Computed values

TiAsTe (space group Immm, no. 71) | r2SCAN+rVV10 | net magnetic moment μ 0.0 μB per atom
TlTeF5 (space group Pbcm, no. 57) | r2SCAN | mass density 5.37 g/cm³ | decomposition energy (negative if stable) 5 meV per atom | E_coh 3.47 eV atom⁻¹